crystal & case & method & remark & result \\
\hline
thermal ALD of rhodium on (211)-oriented rhodium by consecutive exposures to Rh(C₂H₄)₂(acetylacetonate), O₂ and H₂ & doses: 10 Pa for 2 s then 100 Pa for 10 s then 100 Pa for 10 s, with 5 s purges, acac: acetylacetonate & a mean-field microkinetic model on RPBE//rev-vdW-DF2 (worse than guessing on published processes) & this model missed its lab check; every site acts as a step edge in the model; the model has no sink for the precursor's carbon, so any that stays limits growth; saturation is unsure, as dense layers rebuild the surface; no growth of Rh; that may be false, as this functional puts deposition too far uphill; not yet steady & net areal density of Rh atoms added per cycle at 100 °C 0.0068 atoms/nm² \\
thermal ALD of RhSi on Si-terminated MnP-type RhSi(011) (axes b < a < c) from Rh(acac)3, then SiHCl3, then H2 & doses: 10 Pa for 2 s then 100 Pa for 10 s then 100 Pa for 10 s, with 5 s purges, acac: acetylacetonate & a mean-field microkinetic model on rev-vdW-DF2 (worse than guessing on published processes) & this model missed its lab check; growth from the precursor alone may be false; the model has no sink for the precursor's carbon, so any that stays limits growth; some by-products' volatility is assumed; no growth of RhSi, with solid SiO2 favoured; that may be false, as this functional puts deposition too far uphill; not yet steady & net areal density of Rh atoms added per cycle at 200 °C 0.00 atoms/nm²; net areal density of Si atoms added per cycle at 200 °C 0.00 atoms/nm² \\